Calculated properties

1. HfRh$_{2}$Si$_{2}$Ti (Pmn2$_{1}$, no. 31): r2SCAN meta-GGA calculated density 9.009 g/cm3, average nearest-neighbor distance 2.506 Å, a-axis length 3.851 Å, lattice parameter b 6.386 Å, c-axis length 7.321 Å, mean interatomic distance between titanium and its 11 nearest neighbouring atoms 2.837 Å
2. AlGe$_{2}$Nd (P$\bar{3}$m1, no. 164): DFT (PBEsol) calculated density 6.127 g/cm3, average nearest-neighbor distance 2.652 Å, a-axis length 4.223 Å, c-axis length 11.11 Å, mean interatomic distance between germanium and its 3 nearest neighbouring atoms 2.531 Å